Computed values

When TiReFe4 (F-43m) is calculated with rSCAN, the density of states within about 0.2 eV of the Fermi level is 0.614 states/eV per atom, the spin polarisation near the Fermi level is 2.91 % and the largest spin moment on one atom is 2.583 μB.
We ran vdW-DF-C09 on Y3Pd3CdPb2 (Amm2) and found that its density of states within about 0.2 eV of the Fermi level is 0.616 states/eV per atom.